Within ωB97X-D3(BJ), gaseous ZrCp(NMe2)⁻ (quartet, anion of: (cyclopentadienyl)(dimethylamido)zirconium) (remark: a ground state's spin is unsure) is found to have a zero-point vibrational energy of 4.427 eV.

Within CCSD(T)//PBE0-D3(BJ), the gas-phase reaction Rh(EtCp)(cod) → Rh(CH3)(cod) + cyclo[C(CH2)CHCHCHCH] (cod: 1,5-cyclooctadiene) (remark: not checked against measurements) is found to have a Δ_rH(298 K) of 325.6 kJ/mol.

Within optB88-vdW//r2SCAN+rVV10, HfCl4 adsorbed on a full inhibitor layer of aniline (bound by aniline + OH* → C6H6N* + H2O; 3.9 per nm²), less one molecule per cell, on amorphous Ta2O5 with 4.7 OH per nm² (1.27 nm² cell) (remark: not checked against measurements; one patch of a glass that a learned potential made; the slab has a lower form) is found to have a molecular adsorption energy (negative if bound) of -1.13 eV.

the Si vacancy on Si-terminated C49 TiSi2(010) (ideal cut, lowest-energy termination) was studied in PBEsol (remark: not checked against measurements; this ideal face wouldn't be stable in equilibrium), where its E_f^eff at 300 °C (relative to stoichiometric bulk) equals 0.64 eV.

Within RPBE, the Al-terminated θ-CuAl2(110)/Si/Al2-terminated θ-CuAl2(110) junction with 8.2 Si atoms/nm² (listed from the bottom up, close-packed rows parallel) (remark: the same calculation in r2SCAN missed its lab check; an idealized interface; the parted faces rebuild) is found to have a W_sep,min of 1.33 J/m^2.

the reaction W((CH3)3CN)2(N(CH3)2)2(g) + 5 SiH2Cl2(g) → WSi2(s) + 2 CH3C(CH2)CH3(g) + 2 CH3NCH2(g) + 3 SiCl2(g) + 2 H2(g) + 4 HCl(g) + 2 NH3(g) was studied in r2SCAN+rVV10//rev-vdW-DF2 (remark: this method missed its lab check, putting depositions too far uphill), where its electronic reaction energy ΔE_r equals 10.00 eV, its Δ_rG at 200 °C, p_i = 1 bar for every gas equals 3.32 eV, its Δ_rG at 300 °C, p_i = 1 bar for every gas equals 2.04 eV and its Δ_rG at 400 °C, p_i = 1 bar for every gas equals 0.75 eV.

Within HSE06, As-site Sn (Sn(As)) in cubic boron arsenide (space group F-43m) (remark: a further charge may be stable; not checked against measurements) is found to have a maximum stable charge state, q_max of 0.00 e and a lowest stable defect charge state of -1 e.

Within r2SCAN, a Zn atom (bonded to 5 O; 2.75 Å from the defect) at an O vacancy holding one H (charge -1; as H on metal; the missing O was bonded to 3 Ga; nearest metals Ga at 1.8 Å, Ga at 1.9 Å, Ga at 2.3 Å, Zn at 3.1 Å and Zn at 3.2 Å) in amorphous gallium zinc oxide with an atomic Ga:Zn ratio of 1:1 (remark: not checked against measurements; a learned potential made the glass; metals trap two of the electrons, and in HSE06 such forms are almost never as stable as charge +1; without the cell's charged background, about 0.2 eV higher per unit of positive charge; with the core hole its sign may differ) is found to have a Zn 1s binding energy shift in the initial-state approximation, relative to the Zn mean in the pristine film of -0.37 eV and an initial-state Zn 1s core-level binding energy shift relative to the same atom in the defect-free structure of -0.11 eV.

Within r2SCAN+rVV10, β-Si3N4(0001) with 6.0 NH2 and 6.0 NH per nm², after adsorbing 1.3 HCl per nm² (1.50 nm² cell) (remark: from a provisional projection) is found to have an ICOHP(H-N), mean for added H bonded to 1 N of -8.48 eV and a mean hydrogen–nitrogen bond order (ICOBI) for added hydrogen bound to 1 N of 0.79.

Within RPBE//rev-vdW-DF2, cyclo[CH(SiI2)CHCHCHCH] adsorbed on Si-terminated PtSi(011) (axes b < a < c) (remark: the same calculation in rev-vdW-DF2 missed its lab check) is found to have an E_f (vs. HI(g), SiH4(g), CH4(g), H2(g)) of 4.62 eV.

Within RPBE on rescaled PBEsol geometries, aluminum(112) surface (space group Fm-3m) (unreconstructed, vicinal to (111)) (remark: not checked against measurements) is found to have a work function Φ of 4.09 eV. As measured, Al (Fm-3m) has a work function of 4.41 eV.

Within LAK with a full core hole on r2SCAN geometries, a hydroxyl's O at interstitial H (charge +1) in amorphous InGaZnO4 (a-InGaZnO4) (remark: such values missed their lab check; a learned potential made the glass; some sites aren't minima in HSE06; some sites include a lasting rearrangement of the glass) is found to have a 1σ(ΔE_centroid) for O K-edge absorption over 61 sites of 0.20 eV, an average shift in the center of gravity of the O K-edge absorption relative to the same atom without the defect (4 sites with 1 Ga and 1 Zn nearest neighbors) of 0.86 eV, an average shift in the center of gravity of the O K-edge absorption relative to the same atom without the defect (7 sites with 1 Ga and 2 Zn nearest neighbors) of 0.85 eV, an average shift in the center of gravity of the O K-edge absorption relative to the same atom without the defect (6 sites with 2 In and 1 Ga nearest neighbors) of 0.98 eV, an average shift in the center of gravity of the O K-edge absorption relative to the same atom without the defect (4 sites with 2 In and 1 Zn nearest neighbors) of 0.92 eV and a shift of the centroid of the O K-edge absorption (relative to the same atom without the defect, mean over the 3 sites where it's bonded to 3 In) of 0.88 eV.

The reaction Ru(tmm)(CO)3 → Ru(tmm)(CO)2* + CO* (Ru(tmm)(CO)3 = tricarbonyl(trimethylenemethane)ruthenium) at a full inhibitor layer of methanethiol (bound by MeSH → CH3S* + ½ H2; 6.2 per nm²) on bare TiN(100) (1.78 nm² cell, gas at 10 Pa) was studied in transition-state theory on r2SCAN+rVV10 (remark: not checked against measurements; from a constrained structure, not a true saddle; with estimated vibrations), where its log10 A (s⁻¹), reaction from the adsorbed state, 250 °C equals 11.3 and its log10 of the surface reaction rate constant relative to the adsorbed state, k in s⁻¹, T = 250 °C equals -3.7.

the gas-phase electron-impact dissociative ionization C2H5 + e⁻ → CH2⁺ + CH3 + 2e⁻ (parent molecule: ethyl radical) was studied in r2SCAN-D4//ωB97X-D3(BJ) (remark: not checked against measurements), where its thermochemical onset at 0 K equals 14.63 eV.

the gas-phase reaction MoO2Br2 + Si(OOH)(OSiH3)3 → MoO(OOSi(OSiH3)3)(OH)Br2 (second reactant: a molecular model of a hydroperoxide; surface modeled: silica) was studied in PBE0-D3(BJ)//ωB97X-D3(BJ) (remark: not checked against measurements; the new group bends back onto the metal, which a surface may not allow), where its Δ_rH(298 K) equals -25.8 kJ/mol.

Within a collision-limit estimate on CCSD(T)//PBE0-D3(BJ), the gas-phase reaction NbCl5(NH3) → NbCl5 + NH3 (remark: not checked against measurements) is found to have a maximum possible log10 k∞ at 200 °C, k∞ in s⁻¹ of 4.2, a maximum possible log10 k∞ at 300 °C, k∞ in s⁻¹ of 6.2 and a maximum possible log10 k∞ at 400 °C, k∞ in s⁻¹ of 7.7.

Within PBEsol, Ti-substituted Pca2₁ HfO2, 9.38% of cation sites (stress-free, one quasi-random Hf29Ti3O64 cell, uniform polarization reversal with the polar and spacer layers swapping roles) (remark: not checked against measurements) is found to have a polarization reversal barrier of 58.8 meV per formula unit, an energy of the switched state relative to the initial state, with the dopant sites unchanged of 0.1 meV per formula unit and a P_s = ΔP/2 along the c axis of 53.1 μC cm⁻².

Within HSE06, wurtzite Al0.75Sc0.25N with 18.8% Ca on the cation sublattice compensated by V_N on 6.25% of N sites (stress-free, one quasi-random Al27Sc12Ca9N45 cell, single domain) (remark: the same calculation in r2SCAN+rVV10 missed its lab check) is found to have a piezoelectric coefficient d33 of 37.4 pm/V, a piezoelectric coefficient d31 of -14.1 pm/V, a piezoelectric coefficient d15 of -2.5 pm/V and a clamped-film piezoelectric coefficient d33,f along c of 17.78 pm/V.

The reaction [C4H7O]* + Mo(cht)(CO)3 → [C4H7O]Mo(cht)(CO)2* + CO (Mo(cht)(CO)3 = tricarbonyl(cycloheptatriene)molybdenum) at a full inhibitor layer of butanal (bound by butanal → C4H7O* + ½ H2; 5.9 per nm²), less one molecule per cell, on Mo (110), bare (1.54 nm² cell) was studied in rev-vdW-DF2//r2SCAN+rVV10 (remark: not checked against measurements; a spectator ligand has slipped on or left its metal), where its adsorbed-product state energy with respect to the isolated reactants equals 1.15 eV and its ΔE, separated reactants → separated products equals 1.31 eV.

the gas-phase DI process GeH2(GeH3) + e⁻ → GeH3 + [GeH2]⁺ (loosely bound adduct of its fragments) + 2 e⁻ was studied in ωB97M-V//ωB97X-D3(BJ) (remark: not checked against measurements), where its thermochemical onset at 0 K equals 10.54 eV.

Within r2SCAN+rVV10 on rescaled r2SCAN geometries, He trapped at a vacancy in W (space group Im-3m) (He next to 14 W, including the vacancy's formation, He taken from He gas) (remark: not checked against measurements) is found to have a solution energy without ZPE correction of 5.32 eV and a ZPE-corrected solution energy (ZPE from r2SCAN) of 5.41 eV.

Within DD-r2SCAN, interstitial Ta (Ta(i)) in silicon (net spin 2 μB at charge +1 and 1 μB at charge 0) (remark: the spin is unsure) is found to have a ΔQ in the one-dimensional configuration coordinate diagram (+1/0) of 1.07 amu^½ Å and a largest single-atom relaxation between charge states +1 and 0 of 0.07 Å.

Within LAK with a full core hole on r2SCAN geometries, an O atom (of a hydroxyl; neighbours Ga at 1.88 Å (which has 4 O), Zn at 1.97 Å (4 O), Zn at 2.39 Å (5 O); H at 0.981 Å; 0.98 Å from the defect) at interstitial H (charge +1; as a hydroxyl; nearest metals Ga at 2.3 Å, Zn at 2.4 Å, Zn at 2.7 Å, Zn at 2.7 Å and Ga at 3.2 Å) in amorphous In-Ga-Zn oxide (In:Ga:Zn = 1:3:2) (1 eV broadening, energy scale calibrated to ZnO's measured peak) (remark: not checked against measurements; a learned potential made the glass) is found to have a peak absorption cross section at the oxygen K edge (1st peak out of 2) of 1.86 Mb and an O K-edge XANES peak height (absolute cross section, 2nd of 2 peaks) of 0.55 Mb.

Within ωB97M-V//ωB97X-D3(BJ), gaseous ZrF2Cl2 (name: dichlorodifluorozirconium) is found to have an ionization energy without geometry relaxation of 12.24 eV.

the gas-phase dissociative ionization e⁻ + AlMe(nBu) → AlMe + nBu⁺ (rearranged) + 2 e⁻ was studied in CCSD(T)//ωB97X-D3(BJ) (remark: not checked against measurements), where its thermochemical onset at 0 K equals 8.77 eV.

Ni replacing Si at the Σ11 (113)[1-10] STGB in fluorite-structure NiSi2 (one antisite atom per 0.72 nm²) was studied in RPBE (remark: not checked against measurements), where its change in interfacial cohesion per antisite atom from the Rice-Wang thermodynamic model (negative = embrittling), antisite atom staying in the site where the cleavage finds it equals 1.12 eV.

Within PBEsol on HSE06 geometries, Ga-site Cu (Cu(Ga)) in β-gallium oxide (charge +1, spin 3/2, on the Ga site with 6 O at a mean 2.00 Å, about Cs symmetry, nucleus: Cu with 6 O at 1.94 to 2.03 Å, part of the defect and with the most spin) (remark: not checked against measurements; not a gapped ground state in this method) is found to have a copper-63 quadrupolar coupling constant of -5.79 MHz.

δ-Ga (space group R-3m) (r2SCAN structure) was studied in LAK, where its average Fermi velocity equals 10.3 ×10⁵ m/s.

Within B3LYP-D4/C-PCM with no outer waters, [Cu(C5H7NO4)(H2O)3]⁰(aq) (square pyramidal, doublet, ligand bound by 1 amine N and 1 carboxyl O; ligand, in any protonation state: L-glutamate) is found to have a highest vibrational wavenumber in the harmonic approximation of 3835 cm^-1.

The reaction Si-O + HF → Si-F + H-O of one molecule with one Si-O bond in low-k organosilicate glass (SiCOH) with a 2:3 CH3:Si ratio (Si27C18O45H54 supercell) (at one 1.64 Å bond picked for a low transition state, with the attacked Si bonded to 3 O and 1 C, and the leaving O to 2 Si at an angle of 127° to the bond) was studied in r2SCAN on r2SCAN+rVV10 geometries (remark: not checked against measurements; the glass is a bond-switching model), where its energy of the unreacted molecule adjacent to the bond vs. the isolated molecule and guest-free glass equals -0.32 eV.

the bond-cleaving attack of water, assisted by ethylenediamine (en), on the Si–N bond of the Si3N4 cluster model Si(NH2)3-NHSiH3 in the aqueous phase (3 further explicit waters, etchant at 1 mol/L, associative path) was studied in LC-ωPBE-D3(BJ)/SMD//B3LYP-D4 (remark: this method missed its lab check), where its Gibbs energy ΔG at 25 °C of the third intermediate (an adduct) referenced to infinitely separated reactants equals -4.7 kJ/mol, its fourth transition-state free energy with respect to infinitely separated reactants (hydrogen transfer, 25 °C) equals 55.6 kJ/mol, its ΔG(INT4) vs. separated reactants (adduct, 25 °C) equals 46.8 kJ/mol, its Gibbs free energy of the fifth intermediate (adduct) relative to the separated reactants at 25 °C equals 23.2 kJ/mol, its free energy of the sixth transition state (Si-N bond breaking) relative to the isolated reactants at 25 °C equals 37.3 kJ/mol and its relative Gibbs energy of the post-reaction complex (25 °C, separated reactants as zero) equals -12.0 kJ/mol.

Within ωB97M(2)//PBE0-D3(BJ), the gas-phase reaction SiPh(OMe)3 → Si(OMe)3 + Ph (remark: not checked against measurements) is found to have a ΔH_diss(298 K) of the bond of 455.8 kJ/mol.